Task: estimate the DFT (r2SCAN) result for As3 S2 Sb1 Sc6 (No. 12).
Answer: ratio of absorption cross-section to particle volume for a small sphere suspended in water at wavelengths of 400 to 700 nm 13 μm²/μm³ and ratio of absorption cross-section to particle volume for a small sphere suspended in water at wavelengths of 700 to 1350 nm 11 μm²/μm³

Q: What does DFT (r2SCAN) give for Ni3 Y3 Zn8 (No. 71)?
A: The ratio of absorption cross-section to particle volume for a small sphere suspended in water at wavelengths of 400 to 700 nm is 21 μm²/μm³ and the ratio of absorption cross-section to particle volume for a small sphere suspended in water at wavelengths of 700 to 1350 nm is 4.3 μm²/μm³.

Q: What does DFT (r2SCAN) give for Ba1 In2 Pd4 Sr1 (No. 187)?
A: The ratio of absorption cross-section to particle volume for a small sphere suspended in water at wavelengths of 400 to 700 nm is 31 μm²/μm³ and the ratio of absorption cross-section to particle volume for a small sphere suspended in water at wavelengths of 700 to 1350 nm is 7.3 μm²/μm³.

Q: What does DFT (r2SCAN) give for Ga2 Mg1 Pd4 Y1 (No. 166)?
A: The ratio of absorption cross-section to particle volume for a small sphere suspended in water at wavelengths of 400 to 700 nm is 31 μm²/μm³ and the ratio of absorption cross-section to particle volume for a small sphere suspended in water at wavelengths of 700 to 1350 nm is 3.6 μm²/μm³.